Simulation summary

Compound  Symmetry  System  Method  Remark  Result
iridium mercury selenide (IrHgSe4)  P2/m, monoclinic  -  SevenNet-0 (machine-learned potential)  -  volume 24.3 Å³ per atom
LaPdP  P63/mmc  -  hybrid DFT (HSE06)  -  theoretical band gap 0.00 eV
iridium mercury oxide (IrHgO4)  P2/m, monoclinic  -  DFT-PBEsol  -  volume 14.2 Å³ per atom
cobalt nickel tungsten phosphide (CoNiW2P4)  P-3m1, trigonal  -  DFT-PBEsol  -  formation energy -0.60 eV per atom
Ti-Pt compound Ti5Pt3  P-4m2, tetragonal  -  PET-MAD-S 1.6 (machine-learned potential)  -  bulk modulus 169 GPa
CoPSe  P21/c  +2.4% biaxial strain in the (100) plane, other dimensions held  DFT-PBEsol  -  mean in-plane stress, positive in tension 8.603 GPa
CrGeAl2  I4/mmm, tetragonal  under an applied pressure of 20 GPa  WC  -  density of states within about 0.4 eV of the Fermi level 0.576 states/eV per atom; largest spin moment on one atom 1.408 μB; magnetocrystalline anisotropy (positive for an easy axis) 0.010 meV/atom; magnetocrystalline anisotropy per volume (positive for an easy axis) 0.122 MJ/m³; orbital moment of the most magnetic element -0.021 μB
CsMg3CdBi3  Pmm2  -  DFT (r2SCAN)  -  bulk modulus 22 GPa
titanium indium arsenide (Ti4InAs3)  P63/mmc, hexagonal  -  AM05  doubtful: it includes the strain energy of another functional's geometry  formation energy -0.68 eV per atom
Cd6S5Te  C2, monoclinic  -  HSE06@PBE  -  theoretical smallest direct gap 1.645 eV
Cs2HAuI6  I4/mmm  -  DFT-PBEsol  -  electron effective mass 0.55 electron masses
Fe-Co-Ni compound Fe5CoNi  R3m, rhombohedral  -  DFT (r2SCAN)  -  magnetic moment 2.21 μB per atom
CoCuInSb  P2/m  +0.8% uniaxial strain along [010]  mBEEF  -  density of states within about 0.2 eV of the Fermi level 0.467 states/eV per atom
V2MoGe2  P4/mbm  -  DFT-PBEsol  -  bulk modulus 195 GPa
Mg-Ta-Co-Ga compound MgTaCo4Ga2  P4/mmm, tetragonal  -  DFT-PBEsol  -  magnetic moment 0.13 μB per atom
cesium scandium sulfide (CsScS2)  R-3m, rhombohedral  -  WC  -  electron effective mass 0.52 electron masses